## trigonal magnesium cadmium zinc selenide (Mg₂CdZn₃Se₆) (P3m1, trigonal)
r²SCAN results
volume: 24.9 Å³/atom

## tetragonal francium cesium hydride (Fr₂CsH₃) (I4/mmm, tetragonal), keeping the Fr₂RbH₃ lattice
PBEsol results
static dielectric constant: 10.6

## tetragonal TiGaAl intermetallic (P4/nmm, tetragonal), keeping the HfGaAl lattice
PBEsol results
density of states within about 0.2 eV of the Fermi level: 0.570 states/eV per atom
Drude plasma energy (mean over directions): 3.054 eV
Drude plasma energy (along c): 3.324 eV
resistivity times mean free path, ρλ (mean over directions): 17.26 10⁻¹⁶ Ω m²
resistivity times mean free path, ρλ (in the basal plane): 19.16 10⁻¹⁶ Ω m²
resistivity times mean free path, ρλ (along c): 14.40 10⁻¹⁶ Ω m²

## ScAgCuCd (F-43m), on the lattice of ScAgCuIn
SevenNet-l3i5 (machine-learned potential) results
lowest optical phonon at the zone centre (negative if imaginary): 78.71 cm⁻¹

## tetragonal CdY₂Ag intermetallic (P4/mmm, tetragonal)
optB86b-vdW results
density of states within about 0.2 eV of the Fermi level: 1.009 states/eV per atom
mean Fermi velocity: 2.750 10⁵ m/s

## cubic NbIrPb intermetallic (F4̄3m, cubic)
WC results
mean electron effective mass: 0.24 m_e

## orthorhombic MgY₂Rh₂ intermetallic (Immm, orthorhombic)
HSE06 results
lowest optical phonon at the zone centre (negative if imaginary): 94.61 cm⁻¹

## orthorhombic HfSn₂SiO₈ (Cmm2, orthorhombic)
r²SCAN results
transverse speed of sound in a polycrystal: 4.106 km/s
elastic Debye temperature: 611.8 K

## rhombohedral ordered In₀.₂Ga₀.₈P₀.₂Sb₀.₈ (R3m, rhombohedral)
r²SCAN results
lowest optical phonon at the zone centre (negative if imaginary): 31.64 cm⁻¹

## Cd4S2SeTe (R3m), -0.75% uniaxial strain along [1-100]
PET-OMAD-S (machine-learned potential) results
remark: without LO-TO splitting
highest zone-center phonon frequency: 288 cm-1

## orthorhombic lithium magnesium bromide (Li₂MgBr₄) (Cmmm, orthorhombic), strained +0.75% in shear between [100] and [001]
HSE06 results
lowest optical phonon at the zone centre (negative if imaginary): 60.46 cm⁻¹

## rhombohedral ordered Ba₀.₅Sr₀.₅S₀.₅Te₀.₅ (R3m, rhombohedral)
rVV10 results
volume: 35.3 Å³/atom

## orthorhombic potassium silver oxide (KAgO₂) (Pmmm, orthorhombic)
PBEsol results
remark: without LO-TO splitting
highest zone-center phonon frequency: 574 cm-1

## cubic ScCo₄Zn intermetallic (F4̄3m, cubic), +3% uniaxial deformation along [111]
PBEsol+SOC results
density of states within about 0.2 eV of the Fermi level: 1.267 states/eV per atom
largest spin moment on one atom: 1.327 μB
largest orbital moment on one atom, in size: 0.116 μB

## TiTaCoAl5 (P4/mmm)
r2SCAN+rVV10 results
remark: not the ground state
volume: 15.3 Å³/atom

## Sc3BiSeTe5 (Cm), -2% biaxial strain in the (100) plane
r2SCAN+rVV10 results
longest distance from Se to its first shell of neighbours: 3.310 Å
strain normal to the (100) plane: 1.438 %